DFT results

Formula, System, Method, Remark, Cluster binding energy per atom with respect to atoms in vacuum (> 0 if bound) [eV], Dissociation energy into adsorbed 2-atom and 2-atom clusters [eV]
"Sn_4/H:Si(100)-(2×1), each dimer atom singly H-capped", "most stable configuration found, no reaction with the surface", r2SCAN+rVV10, this method missed its lab check; rests on an intact structure that is metastable against reacting with the surface, 2.43, 2.05